Calculated properties

| Crystal | System | Theory | Remark | Dissociation energy at 0 K [eV] |
|---|---|---|---|---|
| the gas-phase dissociation ScCl2(OiPr) → ScCl(OiPr) + Cl | - | ωB97M-V//ωB97X-D3(BJ) | not checked against measurements | 5.24 |
| NbF₄(NCO)(g) dissociating to NbF₄(g) and NCO(g) | - | PBE0-D3(BJ)//ωB97X-D3(BJ) | not checked against measurements | 3.83 |
| splitting of a free GeCl₃I molecule into neutral GeCl₃ and I fragments | - | CCSD(T)//ωB97X-D3(BJ) | not checked against measurements | 2.54 |
| V(NH₂)₃(g) dissociating to V(NH₂)₂(g) and NH₂(g) | - | r2SCAN-D4//ωB97X-D3(BJ) | not checked against measurements | 3.42 |
| gas-phase dissociation ZnMe(NC4H8) → Zn(NC4H8) + CH3 | ligand: pyrrolidino | B2GP-PLYP-D3(BJ)//ωB97X-D3(BJ) | not checked against measurements | 3.15 |
| the gas-phase dissociation Si(iPr)3 → Si(iPr)2 + iPr | - | PBE0-D3(BJ)//ωB97X-D3(BJ) | not checked against measurements | 2.40 |
| YCl₃(PH₃)(g) dissociating to YCl₃(g) and PH₃(g) | - | r2SCAN-D4//ωB97X-D3(BJ) | not checked against measurements | 0.84 |
| splitting of a free CH₂FCl molecule into neutral CH₂F and Cl fragments | - | r2SCAN-D4//ωB97X-D3(BJ) | not checked against measurements | 3.47 |
| the gas-phase dissociation GeMeBr → GeBr + CH3 | - | ωB97M-V//ωB97X-D3(BJ) | not checked against measurements | 2.68 |
| splitting of a free WF₃Cl₃ molecule into neutral WF₂Cl₃ and F fragments | - | B2GP-PLYP-D3(BJ)//ωB97X-D3(BJ) | not checked against measurements | 4.17 |
| splitting of a free GeHI molecule into neutral GeI and H fragments | - | ωB97M-V//ωB97X-D3(BJ) | not checked against measurements | 2.73 |
| the gas-phase dissociation Ba(OH) → Ba + OH | - | B2GP-PLYP-D3(BJ)//ωB97X-D3(BJ) | not checked against measurements | 4.46 |